We ran DFT-HSE06 on magnesium at the lead position (Mg_Pb) in tetragonal PTO (P4mm, no. 99) (with the pure elements as reservoirs) (remark: not checked against measurements) and found that its defect formation energy at mid-gap is -2.53 eV, its favored charge state for the Fermi level at the gap center is 0.00 e and its ΔE_f(q = 0) with the Fermi energy at the VBM is -2.53 eV.
We ran DFT-HSE06 on aluminum at the antimony position (Al_Sb) in α-antimony(III) telluride (with the pure elements as reservoirs) (remark: an unsure finite-size correction; not checked against measurements) and found that its defect formation energy at mid-gap is -0.78 eV, its favored charge state for the Fermi level at the gap center is 0.00 e and its ΔE_f(q = 0) with the Fermi energy at the VBM is -0.78 eV.
When interstitial Cl in wurtzite CdS (P63mc) (with the pure elements as reservoirs) is calculated with rev-vdW-DF2 with HSE06 band edges (remark: a lower state may be missing; not checked against measurements), the defect formation energy at mid-gap is 0.82 eV and the favored charge state for the Fermi level at the gap center is -1 e.
We ran r2SCAN with HSE06 band edges on an interstitial arsenic atom (Asᵢ) in ordered Sc₀.₁₂₅Al₀.₈₇₅N (Cm, no. 8) (an ordered alloy, with the pure elements as reservoirs) (remark: a lower state may be missing; not checked against measurements) and found that its defect formation energy at mid-gap is 7.20 eV and its favored charge state for the Fermi level at the gap center is 0.00 e.